Calculated properties

According to r²SCAN+rVV10, LiPt₂Al (I4/mmm, No. 139) has a magnetization M of 0.00 μB per atom.